Relaxed structures from a DFT study of Fe on Mo's site beside O on S's site in free-standing monolayer 2H-MoS2

They can include metastable forms and reference structures, such as a clean host or a free molecule. Learned potentials proposed many of the starting structures, and made any amorphous part.

A slab (FeMo35OS71, charge -2, net moment 4 μB), relaxed in HSE06:
108
Lattice="18.902 0 0 -9.451 16.3696 0 0 0 19" pbc="T T F"
S -0.003 1.861 7.833
S 3.14 1.834 8.025
S 15.758 1.836 8.023
S -1.588 4.552 8.013
S 1.586 4.55 8.014
S 0 7.289 8.036
S -7.818 15.43 8.02
S 7.819 15.434 8.017
S -4.69 15.453 8.039
S 4.691 15.454 8.039
S 6.3 1.823 8.062
S 9.45 1.824 8.072
S 12.601 1.824 8.061
S 4.731 4.553 8.054
S 7.877 4.552 8.074
S 11.024 4.552 8.074
S 14.17 4.555 8.054
S -3.151 7.278 8.053
S 3.151 7.277 8.054
S 6.302 7.281 8.071
S 9.451 7.282 8.077
S 12.6 7.282 8.071
S -4.718 10 8.066
S -1.572 10.005 8.058
S 1.574 10.005 8.058
S 4.719 10 8.066
S 7.877 10.013 8.07
S 11.026 10.013 8.07
S -6.27 12.716 8.051
S -3.134 12.725 8.059
S 0.001 12.729 8.062
S 3.136 12.726 8.059
S 6.273 12.719 8.052
S 9.452 12.761 8.064
S -1.565 15.458 8.061
S 1.565 15.459 8.061
Fe -0.002 0.073 9.502
Mo -1.512 2.717 9.511
Mo 1.507 2.714 9.512
Mo 3.185 0.006 9.567
Mo 9.451 -0.001 9.614
Mo 15.716 0.011 9.566
Mo 4.707 2.734 9.593
Mo 7.87 2.731 9.616
Mo 11.03 2.731 9.616
Mo 14.193 2.736 9.592
Mo -3.143 5.454 9.59
Mo 0 5.456 9.56
Mo 3.142 5.452 9.59
Mo 6.297 5.461 9.614
Mo 9.451 5.461 9.622
Mo 12.604 5.461 9.614
Mo -4.717 8.183 9.613
Mo -1.571 8.182 9.598
Mo 1.572 8.182 9.598
Mo 4.718 8.183 9.613
Mo 7.874 8.194 9.62
Mo 11.028 8.194 9.62
Mo -6.288 10.912 9.612
Mo -3.141 10.91 9.61
Mo 0.001 10.91 9.608
Mo 3.142 10.911 9.61
Mo 6.29 10.913 9.612
Mo 9.452 10.932 9.611
Mo -7.827 13.648 9.588
Mo -4.704 13.637 9.601
Mo -1.568 13.639 9.611
Mo 1.569 13.639 9.61
Mo 4.706 13.639 9.601
Mo 7.831 13.65 9.588
Mo -3.139 16.366 9.603
Mo 3.14 16.366 9.603
O -0.002 1.872 10.537
S 3.068 1.824 11.101
S 6.276 1.82 11.149
S 12.625 1.821 11.149
S 15.83 1.826 11.101
S -1.544 4.5 11.106
S 1.543 4.499 11.105
S 4.705 4.542 11.146
S 14.196 4.543 11.146
S -3.135 7.26 11.149
S 0 7.253 11.134
S 3.136 7.26 11.149
S 9.452 12.787 11.13
S -7.861 15.489 11.099
S -4.721 15.468 11.142
S 4.723 15.47 11.141
S 7.863 15.496 11.1
S 9.451 1.82 11.161
S 7.869 4.549 11.164
S 11.032 4.549 11.164
S 6.294 7.279 11.163
S 9.451 7.284 11.167
S 12.608 7.279 11.162
S -4.715 10.001 11.16
S -1.57 9.994 11.154
S 1.571 9.994 11.154
S 4.717 10.002 11.16
S 7.877 10.023 11.161
S 11.026 10.023 11.161
S -6.281 12.738 11.152
S -3.142 12.73 11.157
S 0.001 12.727 11.159
S 3.143 12.731 11.157
S 6.285 12.741 11.151
S -1.574 15.459 11.158
S 1.575 15.46 11.158

A slab (FeMo35OS71, charge +2), relaxed in HSE06:
108
Lattice="18.902 0 0 -9.451 16.3696 0 0 0 19" pbc="T T F"
S 0 1.75 7.874
S 3.138 1.829 7.977
S 6.297 1.828 8.016
S 9.451 1.827 8.025
S 12.606 1.828 8.016
S 15.764 1.829 7.977
S -1.582 4.527 7.975
S 1.582 4.527 7.975
S 4.734 4.546 8.006
S 7.878 4.55 8.025
S 11.024 4.549 8.025
S 14.168 4.546 8.007
S -3.156 7.267 8.01
S 0 7.275 7.993
S 3.156 7.267 8.01
S 6.306 7.275 8.023
S 9.451 7.276 8.028
S 12.596 7.275 8.023
S -4.733 10.003 8.02
S -1.578 10.003 8.014
S 1.578 10.003 8.014
S 4.733 10.003 8.021
S 7.881 10.005 8.021
S 11.021 10.005 8.021
S -6.304 12.74 8.01
S -3.151 12.733 8.015
S 0 12.736 8.018
S 3.151 12.733 8.015
S 6.304 12.74 8.01
S 9.451 12.744 8.001
S -7.945 15.505 8.039
S -4.725 15.462 7.999
S -1.576 15.469 8.02
S 1.576 15.469 8.02
S 4.725 15.462 7.999
S 7.944 15.505 8.039
Mo 3.133 0.007 9.531
Mo 15.769 0.008 9.531
Fe 0 0.103 9.46
Mo -1.494 2.68 9.483
Mo 1.494 2.681 9.483
Mo 0 5.432 9.521
Mo 3.146 5.432 9.546
Mo 15.756 5.431 9.546
Mo 6.287 0.01 9.561
Mo 9.451 0.008 9.57
Mo 12.615 0.01 9.561
Mo 4.699 2.729 9.554
Mo 7.869 2.732 9.573
Mo 11.033 2.732 9.573
Mo 14.203 2.729 9.554
Mo 6.298 5.454 9.57
Mo 9.451 5.458 9.578
Mo 12.604 5.454 9.57
Mo -1.574 8.171 9.553
Mo 1.574 8.171 9.553
Mo 4.726 8.179 9.567
Mo 7.877 8.188 9.575
Mo 11.025 8.188 9.575
Mo 14.176 8.179 9.567
Mo -3.155 10.914 9.564
Mo 0 10.911 9.562
Mo 3.155 10.914 9.564
Mo 6.313 10.922 9.567
Mo 9.451 10.931 9.568
Mo 12.59 10.922 9.567
Mo -1.579 13.647 9.565
Mo 1.579 13.647 9.566
Mo -7.88 13.668 9.551
Mo -4.734 13.651 9.557
Mo 4.734 13.651 9.557
Mo 7.881 13.668 9.551
O 0 1.779 10.504
S -7.988 15.57 10.994
S 7.988 15.57 10.995
S 3.072 1.82 11.079
S 6.276 1.825 11.112
S 9.451 1.823 11.121
S 12.626 1.825 11.112
S 15.83 1.82 11.08
S -1.54 4.479 11.063
S 1.54 4.479 11.063
S 4.709 4.539 11.11
S 7.871 4.547 11.124
S 11.031 4.548 11.124
S 14.193 4.539 11.11
S 0 7.243 11.091
S -3.141 7.252 11.103
S 3.141 7.252 11.103
S 6.297 7.273 11.121
S 9.451 7.278 11.126
S 12.605 7.273 11.121
S -4.73 10.005 11.113
S -1.576 9.992 11.106
S 1.576 9.992 11.106
S 4.73 10.005 11.113
S 7.88 10.013 11.121
S 11.022 10.014 11.121
S -3.157 12.737 11.11
S 0 12.733 11.111
S 3.157 12.737 11.11
S -6.311 12.758 11.106
S 6.312 12.758 11.106
S 9.451 12.768 11.111
S -4.753 15.473 11.099
S -1.584 15.468 11.113
S 1.584 15.468 11.113
S 4.753 15.473 11.099

A slab (FeMo35OS71, charge +1, net moment 1 μB), relaxed in HSE06:
108
Lattice="18.902 0 0 -9.451 16.3696 0 0 0 19" pbc="T T F"
S 0 1.861 7.854
S 3.123 1.832 8.006
S 6.291 1.825 8.037
S 9.451 1.824 8.045
S 12.611 1.825 8.037
S 15.778 1.832 8.007
S 4.729 4.548 8.029
S 7.876 4.543 8.048
S 11.025 4.543 8.048
S 14.172 4.547 8.03
S -1.587 4.565 7.993
S 1.587 4.566 7.992
S -3.155 7.278 8.031
S 0 7.296 8.013
S 3.155 7.279 8.031
S 6.301 7.268 8.045
S 12.6 7.268 8.045
S -4.728 9.999 8.041
S -1.578 10.011 8.035
S 1.577 10.011 8.035
S 4.728 9.999 8.041
S 7.875 9.987 8.041
S 11.027 9.987 8.041
S -6.292 12.717 8.02
S -3.149 12.732 8.035
S 0 12.739 8.038
S 3.149 12.733 8.035
S 6.292 12.717 8.02
S 9.451 12.707 8.021
S -7.906 15.448 8.018
S 7.906 15.448 8.019
S -4.726 15.457 8.015
S -1.577 15.467 8.039
S 1.576 15.468 8.039
S 4.726 15.457 8.016
S 9.451 7.265 8.05
Fe 0 0.001 9.475
Mo -1.484 2.731 9.501
Mo 1.484 2.732 9.501
Mo 0 5.462 9.542
Mo -6.313 16.365 9.55
Mo 6.285 0.005 9.579
Mo 9.451 0.005 9.589
Mo 12.616 0.005 9.579
Mo 4.696 2.73 9.573
Mo 7.867 2.726 9.593
Mo 11.034 2.726 9.593
Mo 14.206 2.73 9.574
Mo -3.148 5.449 9.57
Mo 3.148 5.45 9.569
Mo 6.295 5.45 9.592
Mo 9.451 5.449 9.599
Mo 12.606 5.45 9.592
Mo -1.575 8.185 9.576
Mo 1.574 8.185 9.576
Mo 4.724 8.18 9.589
Mo 7.874 8.176 9.596
Mo 11.028 8.176 9.596
Mo 14.177 8.18 9.589
Mo -3.153 10.915 9.585
Mo 0 10.917 9.584
Mo 3.153 10.915 9.585
Mo 6.305 10.911 9.587
Mo 9.451 10.902 9.585
Mo 12.597 10.911 9.587
Mo -7.866 13.624 9.56
Mo -4.734 13.644 9.575
Mo -1.578 13.647 9.585
Mo 1.578 13.647 9.585
Mo 4.734 13.644 9.575
Mo 7.865 13.624 9.56
Mo 6.312 16.365 9.551
O 0 1.919 10.553
S -7.952 15.522 11.045
S 7.952 15.522 11.046
S 3.056 1.822 11.086
S 6.27 1.82 11.13
S 9.451 1.819 11.14
S 12.631 1.82 11.13
S 15.845 1.822 11.087
S -1.543 4.515 11.09
S 1.543 4.515 11.09
S 4.705 4.537 11.13
S 7.869 4.54 11.144
S 11.033 4.54 11.144
S 14.196 4.537 11.13
S -3.14 7.263 11.127
S 0 7.264 11.114
S 3.14 7.263 11.127
S 6.294 7.267 11.142
S 9.451 7.268 11.146
S 12.608 7.267 11.142
S -4.726 10.003 11.135
S -1.575 10.002 11.129
S 1.574 10.002 11.129
S 4.726 10.003 11.135
S 7.876 9.999 11.14
S 11.025 9.999 11.14
S -6.305 12.743 11.13
S -3.157 12.738 11.129
S 0 12.737 11.132
S 3.157 12.738 11.129
S 6.305 12.742 11.13
S 9.451 12.738 11.114
S -4.752 15.467 11.118
S -1.586 15.467 11.131
S 1.585 15.467 11.131
S 4.752 15.467 11.118

A slab (FeMo35OS71, charge +2), relaxed in rev-vdW-DF2:
108
Lattice="19.0201 0 0 -9.5101 16.4719 0 0 0 19" pbc="T T F"
S 0 1.754 7.854
S 3.167 1.843 7.953
S 6.34 1.839 7.994
S 9.51 1.837 8.003
S 12.681 1.839 7.995
S 15.853 1.843 7.955
S -1.592 4.551 7.955
S 1.592 4.55 7.954
S 4.765 4.576 7.984
S 7.929 4.577 8.003
S 11.092 4.577 8.004
S 14.254 4.576 7.985
S -3.176 7.31 7.989
S 0 7.316 7.972
S 3.176 7.31 7.988
S 6.346 7.319 8
S 9.51 7.319 8.006
S 12.674 7.319 8.001
S -4.765 10.066 7.999
S -1.589 10.064 7.993
S 1.589 10.064 7.993
S 4.765 10.066 7.999
S 7.93 10.064 8
S 11.09 10.063 8
S -6.349 12.822 7.988
S -3.174 12.813 7.994
S 0 12.816 7.997
S 3.174 12.814 7.994
S 6.349 12.822 7.988
S 9.51 12.815 7.98
S -7.998 15.602 8.018
S -4.757 15.559 7.976
S -1.587 15.566 7.999
S 1.588 15.566 7.999
S 4.758 15.56 7.977
S 7.999 15.603 8.019
Mo 3.154 0.015 9.526
Mo 15.867 0.016 9.528
Fe 0.001 0.101 9.452
Mo -1.512 2.691 9.483
Mo 1.512 2.69 9.482
Mo 0 5.462 9.52
Mo 3.167 5.463 9.545
Mo 15.853 5.463 9.546
Mo 6.325 0.011 9.56
Mo 9.51 0.008 9.569
Mo 12.695 0.011 9.561
Mo 4.735 2.747 9.553
Mo 7.92 2.748 9.572
Mo 11.1 2.748 9.573
Mo 14.286 2.747 9.554
Mo 6.338 5.488 9.569
Mo 9.51 5.491 9.577
Mo 12.682 5.488 9.57
Mo -1.584 8.22 9.552
Mo 1.584 8.22 9.552
Mo 4.757 8.229 9.565
Mo 7.926 8.237 9.574
Mo 11.094 8.237 9.574
Mo 14.263 8.229 9.566
Mo -3.177 10.982 9.563
Mo 0 10.978 9.561
Mo 3.177 10.982 9.563
Mo 6.355 10.99 9.566
Mo 9.51 10.993 9.568
Mo 12.665 10.99 9.565
Mo -7.938 13.747 9.552
Mo -4.769 13.738 9.555
Mo -1.591 13.732 9.564
Mo 1.591 13.732 9.564
Mo 4.769 13.738 9.556
Mo 7.938 13.746 9.552
O 0 1.779 10.523
S -8.045 15.67 11.007
S 8.047 15.67 11.007
S 3.1 1.833 11.098
S 6.318 1.836 11.132
S 9.51 1.834 11.142
S 12.702 1.836 11.133
S 15.921 1.833 11.1
S -1.551 4.502 11.083
S 1.551 4.501 11.082
S 4.741 4.568 11.129
S 7.92 4.575 11.144
S 11.099 4.575 11.144
S 14.279 4.568 11.13
S -3.161 7.295 11.122
S 0 7.285 11.109
S 3.161 7.295 11.121
S 6.336 7.318 11.14
S 9.51 7.322 11.146
S 12.683 7.318 11.141
S -4.761 10.067 11.132
S -1.586 10.054 11.124
S 1.586 10.054 11.124
S 4.761 10.067 11.131
S 7.928 10.072 11.141
S 11.092 10.072 11.141
S -6.355 12.839 11.126
S -3.181 12.817 11.128
S 0 12.812 11.129
S 3.181 12.817 11.128
S 6.355 12.838 11.126
S 9.51 12.838 11.134
S -4.788 15.571 11.118
S -1.596 15.564 11.132
S 1.596 15.564 11.132
S 4.788 15.571 11.118

A slab (FeMo35OS71, charge +1, net moment 1 μB), relaxed in rev-vdW-DF2:
108
Lattice="19.0201 0 0 -9.5101 16.4719 0 0 0 19" pbc="T T F"
S -0.001 1.755 7.88
S -6.342 12.809 7.944
S 6.341 12.809 7.945
S 9.51 12.787 7.924
S -7.983 15.575 7.948
S -4.769 15.565 7.949
S 7.983 15.575 7.95
S 6.328 1.84 7.972
S 9.511 1.837 7.98
S 12.692 1.84 7.974
S 3.139 1.851 7.953
S 15.88 1.851 7.955
S -1.588 4.559 7.955
S 1.587 4.558 7.954
S 4.757 4.573 7.97
S 7.925 4.573 7.982
S 11.096 4.572 7.983
S 14.264 4.572 7.973
S -3.172 7.313 7.969
S 0 7.322 7.957
S 3.172 7.313 7.968
S 6.34 7.312 7.976
S 9.51 7.311 7.979
S 12.68 7.312 7.977
S -4.759 10.061 7.968
S -1.588 10.066 7.967
S 1.588 10.066 7.967
S 4.759 10.062 7.968
S 7.924 10.051 7.963
S 11.096 10.051 7.963
S -3.173 12.814 7.962
S 0 12.817 7.967
S 3.173 12.815 7.962
S -1.589 15.567 7.97
S 1.59 15.568 7.971
S 4.77 15.565 7.951
Fe 0.001 -0.001 9.355
Mo 3.135 0.006 9.506
Mo 6.32 0.008 9.531
Mo 9.51 0.005 9.541
Mo 12.7 0.008 9.532
Mo 15.886 0.006 9.509
Mo -1.498 2.717 9.503
Mo 1.497 2.717 9.502
Mo 4.727 2.744 9.538
Mo 7.917 2.744 9.548
Mo 11.104 2.744 9.549
Mo 14.293 2.744 9.54
Mo 0 5.482 9.516
Mo 3.166 5.475 9.532
Mo 6.336 5.485 9.547
Mo 12.685 5.485 9.549
Mo 15.854 5.475 9.534
Mo -1.585 8.23 9.533
Mo 1.585 8.23 9.532
Mo 4.755 8.231 9.54
Mo 7.925 8.231 9.543
Mo 11.096 8.231 9.543
Mo 14.265 8.231 9.541
Mo -3.176 10.984 9.532
Mo 0 10.983 9.533
Mo 3.176 10.984 9.532
Mo 6.35 10.986 9.528
Mo 9.51 10.979 9.522
Mo 12.67 10.987 9.528
Mo -4.771 13.735 9.519
Mo -1.591 13.733 9.532
Mo 1.591 13.733 9.533
Mo 4.771 13.735 9.52
Mo 7.945 13.732 9.489
Mo 11.075 13.733 9.489
Mo 9.51 5.486 9.552
O 0 1.941 10.594
S -8.053 15.658 10.966
S 8.055 15.657 10.967
S 3.09 1.828 11.087
S 6.314 1.828 11.108
S 9.51 1.829 11.114
S 12.705 1.828 11.11
S 15.93 1.828 11.09
S -1.557 4.538 11.087
S 1.558 4.538 11.086
S 4.74 4.567 11.111
S 7.92 4.571 11.119
S 11.1 4.571 11.12
S 14.28 4.567 11.112
S -3.163 7.309 11.104
S 0 7.308 11.096
S 3.164 7.309 11.103
S 6.337 7.319 11.113
S 9.51 7.32 11.115
S 12.683 7.319 11.114
S -4.763 10.073 11.101
S -1.588 10.066 11.099
S 1.588 10.066 11.099
S 4.763 10.072 11.101
S 7.929 10.072 11.101
S 11.092 10.072 11.102
S -6.367 12.839 11.082
S -3.184 12.821 11.094
S 0 12.817 11.099
S 3.184 12.82 11.095
S 6.367 12.839 11.083
S 9.51 12.827 11.075
S -4.794 15.564 11.084
S -1.598 15.562 11.1
S 1.598 15.562 11.101
S 4.794 15.564 11.085

A slab (FeMo35OS71, net moment 2 μB), relaxed in rev-vdW-DF2:
108
Lattice="19.0201 0 0 -9.5101 16.4719 0 0 0 19" pbc="T T F"
S -0.001 1.913 7.829
S 3.135 1.843 7.983
S 6.325 1.835 8.02
S 9.51 1.833 8.03
S 12.696 1.834 8.02
S 15.886 1.842 7.984
S -1.598 4.601 7.98
S 1.598 4.6 7.979
S 4.755 4.575 8.014
S 7.924 4.57 8.032
S 11.097 4.57 8.033
S 14.266 4.575 8.014
S -3.175 7.33 8.016
S 0 7.348 7.997
S 3.174 7.33 8.016
S 6.339 7.314 8.031
S 9.51 7.31 8.036
S 12.681 7.314 8.031
S 7.923 10.048 8.029
S 11.097 10.048 8.029
S -4.76 10.067 8.026
S -1.588 10.079 8.02
S 1.588 10.079 8.02
S 4.76 10.067 8.026
S -6.352 12.807 8.008
S -3.177 12.817 8.021
S 0 12.823 8.022
S 3.177 12.817 8.021
S 6.352 12.807 8.009
S 9.51 12.768 8.003
S -8.007 15.566 8.013
S -4.777 15.555 8.003
S -1.592 15.566 8.024
S 1.593 15.565 8.024
S 4.778 15.555 8.004
S 8.007 15.566 8.013
Fe 0 0.048 9.463
Mo -1.49 2.747 9.501
Mo 1.49 2.745 9.501
Mo 0 5.505 9.544
Mo -6.391 16.468 9.545
Mo 6.393 16.467 9.546
Mo 6.313 0.006 9.582
Mo 9.51 0.004 9.592
Mo 12.706 0.005 9.582
Mo 4.719 2.744 9.575
Mo 7.914 2.74 9.596
Mo 11.107 2.74 9.596
Mo 14.302 2.743 9.576
Mo -3.167 5.491 9.575
Mo 3.167 5.49 9.574
Mo 6.332 5.482 9.596
Mo 9.51 5.48 9.603
Mo 12.688 5.482 9.596
Mo -4.753 8.236 9.594
Mo -1.584 8.242 9.58
Mo 1.584 8.241 9.58
Mo 4.753 8.235 9.594
Mo 7.922 8.224 9.602
Mo 11.098 8.224 9.602
Mo -3.176 10.988 9.59
Mo 0 10.99 9.588
Mo 3.176 10.988 9.59
Mo 6.345 10.984 9.592
Mo 9.51 10.962 9.594
Mo 12.675 10.984 9.592
Mo -4.775 13.733 9.579
Mo -1.592 13.734 9.588
Mo 1.592 13.734 9.588
Mo 4.775 13.732 9.579
Mo 7.956 13.702 9.569
Mo 11.065 13.701 9.569
O -0.001 1.965 10.589
S -8.06 15.647 11.034
S 8.063 15.647 11.032
S 3.064 1.831 11.107
S 15.957 1.831 11.108
S -1.554 4.548 11.111
S 1.554 4.547 11.11
S 0 7.314 11.139
S -4.808 15.57 11.133
S 4.808 15.57 11.133
S 6.302 1.829 11.151
S 9.51 1.828 11.162
S 12.718 1.829 11.152
S 4.731 4.562 11.152
S 7.916 4.566 11.167
S 11.104 4.565 11.167
S 14.289 4.562 11.153
S -3.16 7.315 11.152
S 3.16 7.314 11.152
S 6.331 7.312 11.166
S 9.51 7.311 11.171
S 12.689 7.312 11.166
S -4.757 10.071 11.16
S -1.586 10.07 11.153
S 1.586 10.07 11.153
S 4.757 10.07 11.16
S 7.921 10.059 11.165
S 11.099 10.058 11.165
S -6.362 12.83 11.153
S -3.185 12.824 11.151
S 0 12.822 11.155
S 3.184 12.824 11.152
S 6.361 12.829 11.153
S 9.51 12.798 11.157
S -1.602 15.566 11.152
S 1.602 15.566 11.152

A slab (FeMo35OS71, charge -1, net moment 3 μB), relaxed in rev-vdW-DF2:
108
Lattice="19.0201 0 0 -9.5101 16.4719 0 0 0 19" pbc="T T F"
S 0.001 1.905 7.816
S 3.143 1.843 8.002
S 6.327 1.83 8.041
S 9.509 1.831 8.048
S 12.691 1.83 8.036
S 15.878 1.843 7.997
S -1.593 4.59 7.992
S 1.595 4.59 7.994
S 4.754 4.575 8.033
S 11.096 4.571 8.048
S 14.266 4.576 8.028
S -3.172 7.329 8.03
S 0.001 7.345 8.013
S 3.172 7.328 8.032
S 6.338 7.317 8.048
S 12.681 7.318 8.046
S -4.758 10.071 8.043
S -1.587 10.078 8.036
S 1.587 10.077 8.036
S 4.758 10.069 8.042
S 7.922 10.056 8.047
S 11.098 10.056 8.047
S -6.349 12.815 8.027
S -3.175 12.816 8.041
S -0.001 12.819 8.04
S 3.174 12.815 8.038
S 6.351 12.815 8.024
S 9.511 12.781 8.024
S -8.01 15.588 8.048
S -4.766 15.552 8.017
S -1.59 15.561 8.043
S 1.588 15.561 8.04
S 4.766 15.551 8.011
S 8.015 15.589 8.047
S 7.922 4.571 8.051
S 9.51 7.314 8.052
Fe 0 0.053 9.502
Mo -1.504 2.737 9.511
Mo 1.502 2.736 9.513
Mo 3.15 0 9.565
Mo 9.51 0.001 9.61
Mo 15.871 0.001 9.561
Mo 4.724 2.744 9.594
Mo 7.915 2.74 9.614
Mo 11.105 2.74 9.611
Mo 14.296 2.744 9.588
Mo -3.162 5.49 9.586
Mo 0 5.499 9.558
Mo 3.162 5.49 9.591
Mo 6.331 5.485 9.613
Mo 9.51 5.484 9.618
Mo 12.688 5.485 9.608
Mo -4.751 8.237 9.608
Mo -1.583 8.241 9.595
Mo 1.583 8.241 9.596
Mo 4.751 8.237 9.61
Mo 7.921 8.23 9.617
Mo 11.099 8.23 9.616
Mo -6.34 10.99 9.609
Mo -3.172 10.986 9.607
Mo 0 10.988 9.605
Mo 3.172 10.986 9.606
Mo 6.34 10.99 9.608
Mo 9.51 10.969 9.61
Mo -4.77 13.734 9.6
Mo -1.588 13.731 9.608
Mo 1.588 13.731 9.605
Mo 4.77 13.734 9.595
Mo 7.95 13.702 9.588
Mo 11.07 13.702 9.59
Mo -3.19 16.469 9.602
Mo 3.19 16.469 9.597
O -0.002 1.923 10.583
S 3.07 1.833 11.122
S 15.948 1.834 11.118
S -1.552 4.537 11.121
S 1.55 4.537 11.124
S -8.058 15.656 11.059
S 8.057 15.657 11.054
S 6.306 1.827 11.169
S 9.511 1.828 11.178
S 12.715 1.827 11.164
S 4.73 4.565 11.167
S 7.917 4.568 11.182
S 11.105 4.568 11.179
S 14.29 4.564 11.162
S -3.158 7.312 11.165
S -0.001 7.31 11.152
S 3.157 7.313 11.168
S 6.33 7.315 11.181
S 9.511 7.316 11.184
S 12.69 7.314 11.178
S -4.755 10.071 11.176
S -1.584 10.067 11.169
S 1.584 10.068 11.169
S 4.755 10.072 11.176
S 7.92 10.065 11.179
S 11.1 10.064 11.179
S -6.358 12.833 11.174
S -3.181 12.82 11.17
S 0.001 12.817 11.173
S 3.182 12.822 11.167
S 6.357 12.835 11.171
S 9.51 12.806 11.173
S -4.797 15.567 11.162
S -1.597 15.562 11.172
S 1.599 15.562 11.169
S 4.797 15.567 11.157

A slab (FeMo35OS71, charge -2, net moment 4 μB), relaxed in rev-vdW-DF2:
108
Lattice="19.0201 0 0 -9.5101 16.4719 0 0 0 19" pbc="T T F"
S 0.001 1.865 7.822
S 3.147 1.848 7.995
S 6.33 1.832 8.033
S 9.511 1.832 8.041
S 12.692 1.832 8.033
S 15.875 1.848 7.995
S -1.59 4.585 7.988
S 1.592 4.585 7.988
S 4.754 4.581 8.026
S 7.924 4.575 8.045
S 11.098 4.575 8.045
S 14.267 4.581 8.026
S -3.168 7.328 8.026
S 0.001 7.343 8.009
S 3.17 7.328 8.026
S 6.338 7.322 8.043
S 9.511 7.32 8.049
S 12.683 7.322 8.043
S -4.752 10.068 8.037
S -1.584 10.075 8.03
S 1.585 10.075 8.03
S 4.753 10.068 8.037
S 7.922 10.063 8.043
S 11.099 10.063 8.043
S -6.333 12.808 8.016
S -3.166 12.812 8.031
S 0.001 12.817 8.032
S 3.167 12.812 8.032
S 6.335 12.808 8.016
S 9.511 12.796 8.025
S -7.97 15.563 8.026
S -4.754 15.55 8.004
S -1.585 15.559 8.032
S 1.586 15.559 8.032
S 4.756 15.55 8.004
S 7.972 15.563 8.027
Mo -1.506 2.736 9.508
Mo 1.508 2.736 9.508
Fe 9.511 16.416 9.496
Mo 3.177 0.012 9.554
Mo 9.511 0 9.602
Mo 15.845 0.012 9.555
Mo 4.727 2.75 9.584
Mo 7.917 2.741 9.606
Mo 11.105 2.741 9.606
Mo 14.295 2.75 9.584
Mo -3.158 5.493 9.584
Mo 0.001 5.5 9.555
Mo 3.159 5.493 9.584
Mo 6.332 5.489 9.606
Mo 9.511 5.487 9.613
Mo 12.689 5.489 9.606
Mo -4.746 8.237 9.605
Mo -1.581 8.242 9.591
Mo 1.582 8.242 9.591
Mo 4.747 8.237 9.604
Mo 7.921 8.235 9.612
Mo 11.1 8.235 9.612
Mo -6.331 10.989 9.603
Mo -3.166 10.984 9.601
Mo 0.001 10.987 9.598
Mo 3.167 10.985 9.601
Mo 6.332 10.989 9.604
Mo 9.511 10.979 9.605
Mo -4.756 13.73 9.59
Mo -1.584 13.729 9.599
Mo 1.585 13.729 9.599
Mo 4.758 13.73 9.59
Mo 7.92 13.701 9.581
Mo 11.101 13.701 9.581
Mo -3.182 16.466 9.592
Mo 3.184 16.466 9.592
O 0.001 1.883 10.543
S 3.079 1.835 11.115
S 15.943 1.835 11.115
S -1.55 4.536 11.121
S 1.552 4.536 11.121
S 0.001 7.31 11.148
S -8.018 15.635 11.058
S 8.019 15.635 11.059
S 6.307 1.827 11.158
S 9.511 1.828 11.17
S 12.714 1.827 11.158
S 4.73 4.568 11.158
S 7.916 4.57 11.174
S 11.105 4.57 11.174
S 14.292 4.568 11.158
S -3.153 7.312 11.162
S 3.155 7.312 11.162
S 6.33 7.319 11.174
S 9.511 7.321 11.178
S 12.692 7.319 11.174
S -4.748 10.071 11.171
S -1.581 10.066 11.165
S 1.582 10.066 11.165
S 4.75 10.071 11.171
S 7.92 10.073 11.173
S 11.101 10.073 11.172
S -6.341 12.83 11.168
S -3.173 12.819 11.163
S 0.001 12.816 11.167
S 3.174 12.819 11.163
S 6.343 12.83 11.168
S 9.511 12.824 11.157
S -4.786 15.566 11.152
S -1.594 15.56 11.164
S 1.596 15.56 11.164
S 4.787 15.566 11.152
